Computed values

r2SCAN+rVV10 gives the (100) facet of KSiTe (#202) a surface energy σ of 0.30 J/m2.

the study of a defect (r2SCAN, against HSE06's band edges) gives H_i in La4V3O16P (#1) a ΔE_f of the defect at midgap under optimal growth conditions for its formation of 0.30 eV.

r2SCAN+rVV10 gives the (10-14) facet of double perovskite MgPb2TeO6 (#148) (remark: perhaps lowered by a distortion) a surface energy σ of 1.04 J/m2.

r2SCAN predicts that diantimony trioxide (Sb2O3) (#62) has a net magnetization of 0.00 μB/atom.